Calculated properties

r²SCANh gives 1T-hafnium(IV) selenide (remark: doubtful: it includes the strain energy of another functional's geometry) a ΔE relative to Pnma of -309.8 meV per atom.
PBEsol+DMFT gives TiNi₃Si₂ in P6̄m2 (in the unit cell of VNi₃Si₂) a max. long-lived d moment (PM state) of 0.240 Bohr magnetons, a maximum instantaneous local moment of a d shell of 1.650 Bohr magnetons and a QP mass enhancement of 1.271.